DFT-PBEsol predicts that Cu3In2AlO6 (space group C2/m) (remark: without LO-TO splitting) has a highest Γ-point phonon frequency of 688 cm-1.
PBE+D3 predicts that trigonal Bi₂Se (space group #164) (+2.4% strain applied along the [112̄0] axis) has an applied uniaxial stress (σ > 0 for tension) of 0.763 GPa.
DFT-PBEsol gives Ta3Se8 (space group R-3) (on the lattice of Ir3Se8) a calculated bandgap of 0.0 eV.
DFT-PBEsol gives arsenopyrite (FeAsS) ((100)-plane biaxial strain: +2%) a calculated smallest valence-to-conduction band gap at the same k-point of 0.851 eV. As measured, unstrained FeAsS (P21/c) has a band gap of 0.78 eV.
DFT-PBEsol predicts that cubic RbSb₂ (space group #227) (cell parameters taken from KSb₂) (remark: doubtful) has a near-Fermi-level density of states (DOS, window half-width ≈ 0.2 eV) of 0.899 states/eV per atom.
MACE-MPA-0 (machine-learned potential) gives TbYAl4 (space group P6/mmm) a volume of 21 A^3/atom.
DFT-PBEsol predicts that orthorhombic NbScO₄ (space group #31) (-2% strain applied along the [001] axis) has a distance from O to its farthest first-shell neighbor of 2.132 Å and an average transverse strain of 0.526 %.
GW (G0W0 from PBE) predicts that antifluorite K₂O has a calculated smallest valence-to-conduction band gap at the same k-point of 3.784 eV.